Calculated properties

Compound	Space group	Functional	Remark	Polycrystalline longitudinal elastic wave velocity v_l [km/s]	Polycrystalline transverse sound velocity [km/s]	Debye temperature (elastic) [K]
TiWNiAl	F-43m	PET-OMat-S (machine-learned potential)	-	4.875	2.155	297.3
Y6InSnC2	Fm-3m	MACE-MPA-0 (machine-learned potential)	-	5.412	3.308	379.9
V5Ag	Cmmm	DFT (PBEsol)	-	6.096	3.033	425.0
MnRuCoAl	F-43m	PET-OMat-S (machine-learned potential)	-	6.661	3.678	526.5
Sr2Ca3Bi2O2	P-4m2	DFT (PBEsol)	-	4.035	2.287	257.3
InB4PSb2As2	P1	PET-OMAD-S (machine-learned potential)	-	5.837	3.465	445.0
InGaAl3Sb5	Imm2	r2SCAN meta-GGA	-	4.426	2.524	267.4
Ag2AlInO4	C2/m	DFT (PBEsol)	doubtful: it relaxed to a cell whose proportions differ from the given one's by over 8%	5.403	2.546	365.1